First-principles data

dimerized Si(100)-(2×1) slab with one Si–OH and one Si–H bond per dimer (all Si–OH on the same side of the row), gain peak (mostly the Si-H stretch of SiH bonded to three Si) in the infrared difference spectrum (after less before, reacting groups only, field normal to the surface, 20 cm-1 line width) of the step O-H* + MoO2Cl2 → O-MoO2Cl* + HCl, 1.2 nm² cell
functional: r2SCAN+rVV10
remark: not checked against measurements; this method's intensities are noisy on Si and Ge, and weak ones by twofold or more; the product may have lower forms
infrared intensity gained (per cell, as that of one line of the same height): 20 km/mol

hydroxylated α-cristobalite SiO2(101) (single silanols, 4.9 OH/nm²), gain peak (mostly the umbrella of CH3 bonded to C) in the infrared difference spectrum (after less before, reacting groups only, field normal to the surface, 20 cm-1 line width) of the step O-H* + Hf(MeCp)2Me(OMe) → O-Hf(MeCp)2(OMe)* + CH4, 1.6 nm² cell
functional: r2SCAN+rVV10
remark: not checked against measurements; the product may have lower forms
infrared intensity gained (per cell, as that of one line of the same height): 1.9 km/mol

β-Si3N4(0001) with 6.0 NH2/nm² and 6.0 NH/nm², gain peak (mostly the scissor of NH2 bonded to Si) in the infrared difference spectrum (after less before, reacting groups only, field normal to the surface, 20 cm-1 line width) of the step N-HfCl3* + NH3 → N-HfCl2(NH2)* + HCl (earlier: HfCl4 binds at N-H and loses Cl as HCl), 1.5 nm² cell
functional: r2SCAN+rVV10
remark: not checked against measurements; the product may have lower forms
infrared intensity gained (per cell, as that of one line of the same height): 23 km/mol